{"formula": "hydroxylated α-cristobalite SiO2(101) (single silanols, 4.9 OH/nm²)", "case": "band of the bend of OH bonded to Ta (mixed with the motion of the slab's own bonds; the 2nd highest in wavenumber of 3 such; 3 modes per cell) at the reacting site before the step Ta-O-H* + HfCl4 → Ta-O-HfCl3* + HCl (earlier: TaCl5 binds at O-H and loses Cl as HCl, then H2O replaces the grafted group's Cl with OH, releasing HCl (four times)), 1.6 nm² supercell", "xc": "r2SCAN+rVV10", "remark": "such values missed their lab check in r2SCAN+rVV10; less sure, as it couples to atoms that were held", "harmonic wavenumber of the band's lowest mode [cm-1]": 700, "harmonic wavenumber of the band's highest mode [cm-1]": 744, "harmonic wavenumber (as seen by a field normal to the surface) [cm-1]": 715, "harmonic wavenumber (as seen by a field parallel to the surface) [cm-1]": 734}